With PBEsol, we obtain for Si: the Si(001) surface with 1 O, 1 Si and 1 H added, structure 4787f5 an energy from the start of -0.11 eV.